Computed values

Task: estimate the PET-OMat-S (machine-learned potential) result for Sn$_2$MgBa$_2$ (C2/m).
Answer: θ$_D$ from elastic constants 195.7 K

Task: estimate the PET-OMat-S (machine-learned potential) result for NiAuSn8Sb10 (Cmmm).
Answer: θ$_D$ from elastic constants 162.1 K

Q: What does GGA-PBEsol give for NaAlSe2 (C2/m)?
A: The θ$_D$ from elastic constants is 155.8 K.

Task: estimate the SevenNet-l3i5 (machine-learned potential) result for Nb$_2$TaHf$_9$O$_3$ (P$\bar{3}$m1).
Answer: θ$_D$ from elastic constants 220.6 K